First-principles data

## amorphous indium gallium oxide with an atomic In:Ga ratio of 2:1, O atom (neighbours Ga at 1.87 Å (which has 4 O), In at 2.10 Å (6 O), In at 2.13 Å (6 O)), defect-free, quenched sample 5, rearranged to a lower-energy structure, broadened by 1 eV, energy axis aligned to the experimental ZnO peak
r²SCAN with half a core hole results
remark: not checked against measurements; a learned potential made the glass
O K-edge absorption intensity at the top of peak 1 of 4 (as a cross section): 0.82 Mb
O K-edge XAS intensity at the top of peak 2 of 4 (as a cross section): 0.93 Mb
absolute height of the 3rd of 4 oxygen K-edge absorption peaks: 1.06 Mb
oxygen K-edge X-ray absorption cross section at peak 4 of 4: 0.79 Mb

## low-density amorphous InGaZnO4 (5.53 g/cm³), O atom (neighbours Zn at 1.83 Å (which has 3 O), Ga at 1.84 Å (4 O), In at 2.15 Å (6 O); 3.07 Å from the defect) at an O vacancy (charge +2; the missing O was bonded to 1 Ga and 3 Zn; nearest metals Ga at 2.3 Å, Zn at 2.6 Å, Zn at 3.1 Å, Zn at 3.5 Å and Ga at 3.6 Å), broadened by 1 eV, energy scale aligned to the experimental peak of ZnO
r²SCAN with a full core hole results
remark: not checked against measurements; a learned potential made the glass
O K-edge absorption intensity at the top of peak 1 of 2 (as a cross section): 0.97 Mb
O K-edge XAS intensity at the top of peak 2 of 2 (as a cross section): 0.94 Mb

## amorphous indium gallium zinc oxide with an atomic ratio of In:Ga:Zn = 2:1:3, O atom (neighbours Zn at 1.96 Å (which has 5 O), Zn at 2.06 Å (4 O), In at 2.17 Å (5 O), In at 2.31 Å (5 O)), defect-free, melt-quenched sample 7, broadened by 1 eV, energy scale aligned to the experimental peak of ZnO
r²SCAN with a full core hole results
remark: not checked against measurements; a learned potential made the glass
O K-edge absorption intensity at the top of peak 1 of 2 (as a cross section): 1.04 Mb
O K-edge XAS intensity at the top of peak 2 of 2 (as a cross section): 0.48 Mb

## amorphous indium zinc oxide with an atomic In:Zn ratio of 2:1, O atom (neighbours In at 2.08 Å (which has 6 O), In at 2.12 Å (5 O), In at 2.14 Å (5 O)), defect-free, melt-quenched sample 4, broadened by 1 eV, energy scale aligned to the experimental peak of ZnO
r²SCAN with half a core hole results
remark: not checked against measurements; a learned potential made the glass
O K-edge absorption intensity at the top of peak 1 of 4 (as a cross section): 1.11 Mb
O K-edge XAS intensity at the top of peak 2 of 4 (as a cross section): 0.86 Mb
absolute height of the 3rd of 4 oxygen K-edge absorption peaks: 0.60 Mb
oxygen K-edge X-ray absorption cross section at peak 4 of 4: 0.41 Mb